| Compound | Case | Functional | Remark | Result |
|---|---|---|---|---|
| amorphous InGaZnO4 of low density (5.24 g/cm³) | Ga atom (bonded to 4 O at 1.80 to 1.90 Å) (the higher in coupling of 2 such), defect-free, quenched sample 5 | HSE06 on r2SCAN geometries | such values missed their lab check; a learned potential made the glass; the sign means little, as η is near 1 | ⁷¹Ga NMR quadrupolar coupling parameter C_Q 12.7 MHz |
| bare Cu(111) | reaction Ru(EtCp)2 → C14H17Ru* + H* (by C-H scission; Ru(EtCp)2 = bis(ethylcyclopentadienyl)ruthenium) at a full inhibitor layer of butanethiol (bound by BuSH → C4H9S* + ½ H2; 6.1 per nm²), less one molecule per cell,, 1.48 nm² cell | rev-vdW-DF2//r2SCAN+rVV10 | not checked against measurements | energy of the adsorbed products relative to the separated reactants 1.38 eV |
| adsorbate-free Ru(0001) | C atom (in C12H13Ru; bonded to H and 2 C, and to 2 Ru of the surface; one of 2 alike) of reacted (benzene)(1,3-cyclohexadiene)ruthenium (split into C12H13Ru (on Ru) and H (on Ru)), coverage 0.99 per nm² | PBEsol ΔSCF on r2SCAN+rVV10 geometries | not checked against measurements; other products may be lower | core-level C 1s binding-energy shift (relative to C bonded to H, 2 C and Ru in gaseous Ru(C6H6)(chd), 1.41, 1.42 and 2.24 Å from its heavy neighbours, after adding the adsorbate-free surface's work function) -0.37 eV |
| amorphous Ta2O5 with 4.7 OH per nm² | reaction [C2H5O]* + MoO2Cl2 → Cl* + [C2H5O]MoO2Cl at a full inhibitor layer of ethanol (bound by EtOH + OH* → C2H5O* + H2O; 4.7 per nm²), less one molecule per cell,, 1.27 nm² cell, gas at 10 Pa | transition-state theory on HSE06-D3(BJ)//r2SCAN+rVV10 | not checked against measurements; in the adsorbed product the ligand only bridges to the surface; no saddle was found; one patch of a glass that a learned potential made; the products lie above the transition state; the slab has a lower form; with estimated vibrations | log10 of the site-normalized net reaction rate in s⁻¹ at 250 °C, with competing channels neglected 3.8; log10 of the site-normalized net reaction rate in s⁻¹ at 400 °C, with competing channels neglected 3.8; log10 of the site-normalized net reaction rate in s⁻¹ at 550 °C, with competing channels neglected 3.5 |
| substrate-free brookite-type TiO2 film ((111) orientation, 4 cation layers) | indexed on a 9.2 × 5.4 × 5.1 Å cell, bare | r2SCAN+rVV10 | not checked against measurements | ECN of cation layer 1 from each surface, averaged over the two sides 4.9; ECN of cation layer 2 from each surface, averaged over the two sides 5.6 |
| fluorine-passivated wurtzite ZnO(10-10) with 11.9 fluorine atoms per nm² | ligand transfer F* + SiBr4 → Br* + SiFBr3, which hands Br to a top Zn atom (originally bonded to 4 F and 1 O), 1.34 nm² cell | transition-state theory on rev-vdW-DF2//r2SCAN+rVV10 | r2SCAN+rVV10 missed its lab check on barriers; the surface is metastable, as it has a lower form | log10 of the rate per vacant site in s⁻¹ for barrier crossing from the gas phase, 1 Torr and 150 °C -0.8; log10 of the rate per vacant site in s⁻¹ for barrier crossing from the gas phase, 1 Torr and 250 °C -0.6; log10 of the rate per vacant site in s⁻¹ for barrier crossing from the gas phase, 1 Torr and 350 °C -0.4; log10 of the first-order rate constant in s⁻¹ for reaction of the adsorbed reactant at 150 °C 6.8; log10 of the first-order rate constant in s⁻¹ for reaction of the adsorbed reactant at 250 °C 7.9; log10 of the first-order rate constant in s⁻¹ for reaction of the adsorbed reactant at 350 °C 8.5 |
| GaN(10-10), with one F on each top Ga and one H on each top N | surface Ga atom (bonded to F and 3 N; 1.6 Å below the surface's top heavy atom; one of 6 alike) | PBEsol ΔSCF on r2SCAN+rVV10 geometries | its lab check passed, but had no case like this | E_B(Ga 2p3/2) − E_B(substrate Ga 2p3/2) 0.23 eV |
| a 5-atom Co cluster on Al(111) | lowest form found, unreacted with the surface | RPBE | the same calculation in r2SCAN+rVV10 missed its lab check; rests on an intact structure that is metastable against reacting with the surface | energy gain per atom on clustering of isolated adatoms (positive if clustering is favourable) 0.50 eV; formation energy per atom relative to the bulk metal 0.73 eV; E_bind per atom, free-atom reference (positive = stable) 3.62 eV; fragmentation energy into adsorbed clusters of 3 and 2 atoms 0.72 eV |
| H interstitial in amorphous In-Zn-O (In:Zn = 1:5) | - | HSE06 (relaxed in HSE06) | a learned potential made the glass; not checked against measurements; some of its traps are shallow in r2SCAN, and may ionise in a larger cell | inter-site SD of the energy change on going from the hydride to a hydroxyl beside two trapped electrons at net charge -1 0.38 eV |
| freestanding (111) membrane of 5 cation layers taken from the rhombohedral R3 polymorph of HfO2 | indexed on a 5.1 × 5.1 × 5.1 Å cell, with 4 H2O taken up on each face per 44 Å² cell, faces named by its polarization as cut | r2SCAN+rVV10 | not checked against measurements; the film left that phase as it relaxed, and what it became depends on the search; some molecules are loosely bound and turn easily; sensitive to the arrangement of H; the k-mesh can miss a band edge | ionization energy (IE) of the surface toward which the polarization points 7.02 eV; ionisation potential at the negatively polarised face 5.54 eV |
| clean molybdenum (110) surface | reaction Mo(cht)(CO)3 → Mo(cht)(CO)2* + CO* (Mo(cht)(CO)3 = tricarbonyl(cycloheptatriene)molybdenum) at a full inhibitor layer of butanethiol (bound by BuSH → C4H9S* + ½ H2; 5.9 per nm²), 1.54 nm² cell, gas at 10 Pa | transition-state theory on optB88-vdW//r2SCAN+rVV10 | not checked against measurements; from a constrained structure, not a true saddle; the inhibitors move aside, over an unknown barrier; the top may be a constrained point on the way into the layer; with estimated vibrations | log10 of the first-order rate constant for reaction of the adsorbed species, in s⁻¹, at 250 °C -50.6 |
| one potassium atom on an unsupported 1T-PtSe2 monolayer with two selenium vacancies, one on each side, at the closest possible distance | where it lands, in a periodic sheet of 46 atoms | HSE06+rVV10 on r2SCAN+rVV10 geometries | - | highest occupied molecular orbital (HOMO) energy with respect to the vacuum on the atom's side of the sheet -4.83 eV; lowest unoccupied eigenvalue aligned to the electrostatic vacuum potential on the atom's side -3.84 eV |